Calculated properties

HSE06-D3//r2SCAN+rVV10 run on NH₃ on amorphous HfO₂ with 6.7 OH/nm², adsorbed as the whole molecule, 0.84 per square nanometre (remark: not checked against measurements; one small patch, and a learned potential made the glass) finished: adsorption energy (negative if bound) = -1.03 eV
rev-vdW-DF2//r2SCAN+rVV10 run on WCl₅ bound to hydroxylated α-Al₂O₃(0001), areal density of bridging OH 15.3/nm², adsorbed as the whole molecule, 0.73 per square nanometre (remark: not checked against measurements; at best metastable, as a reacted form is lower in r2SCAN+rVV10; a bond of the surface opens) finished: adsorption energy (negative if bound) = -1.13 eV
RPBE-D3//r2SCAN+rVV10 run on SrCp2 adsorbed on α-cristobalite SiO2(101) with 4.9 single silanols per nm², coverage 0.61 per nm², intact (remark: the same calculation in r2SCAN+rVV10 missed its lab check) finished: adsorption energy (negative if bound) = -1.29 eV
HSE06-D3//r2SCAN+rVV10 run on CF₃ on Si(100)-(2×1) with each dimer atom capped by a single H, adsorbed as the whole molecule, 0.85 per square nanometre (remark: not checked against measurements; at best metastable, as a reacted form is lower in r2SCAN+rVV10; a bond of the surface opens) finished: adsorption energy (negative if bound) = -0.79 eV